First-principles data

| Crystal | Case | Functional | Remark | Passivation reaction energy (negative if exothermic) exchanging atoms with H2 molecules (Fermi level at mid-gap of Si) [eV] |
|---|---|---|---|---|
| V_O+H near the interface of the Hf0.5Zr0.5O2/SiO2/Si(001) stack | interface 2 (first one between SiO2 and Hf0.5Zr0.5O2), 0.1 Å into a-Hf0.5Zr0.5O2 | HISS | one site in one model; the defect moves or rebonds away from this site; includes a wider rearrangement of the stack; a lower structure may be missing; the passivant doesn't stay bonded at the defect; its depth differs with its charge; not checked against measurements | 0.32 |
| Si dangling bond (backed by two Si and one O) with added H near the interface of SiO2 on Si(001) under 1.5% biaxial tension | Si side of interface 2, d = 0.8 Å | HSE06 | one site in one model; a lower structure may be missing; this method missed its lab check | -1.09 |